First-principles data

* cubic CoAl (No. 221), on the lattice of RuAl: WC calculated band gap 0.00 eV [experiment: unstrained CoAl (Pm-3m): band gap 0 eV (metallic, no gap)]
* Sb2Se3, nanosheet, on the lattice of Sb2S3: PBE0@PBE calculated band gap 1.96 eV
* tetragonal RbInTe2 (No. 140): GW (G0W0@PBE) calculated band gap 1.94 eV
* monoclinic PtCo3Ti2Si2 (No. 6): LDA calculated band gap 0.00 eV
* elpasolite Cs2LiLaCl6, at 2 GPa: HSE06@PBE (remark: doubtful: the result may have an error that comes from the set-up or the analysis) calculated band gap 8.40 eV
* YGaInN3 (Cm): HSE06@PBE calculated band gap 2.77 eV
* tetragonal Cd5S2Se2Te (No. 119), -4.5% uniaxial strain along [001], other dimensions held: r²SCANh calculated band gap 1.70 eV
* rhombohedral ordered AlP0.5As0.5 (No. 160), +3% biaxial strain in the (0001) plane, other dimensions held: GGA-PBE calculated band gap 1.52 eV
* monoclinic AuCu2SbO4 (No. 10): LDA calculated band gap 0.00 eV
* WTe2, sheet: HSE calculated band gap 1.68 eV
* trigonal Sc2GaN3 (No. 164), on the lattice of Sc2AlN3: HSE calculated band gap 1.90 eV
* monoclinic Ga4TeSe2S (No. 8): HSE06@PBE calculated band gap 1.02 eV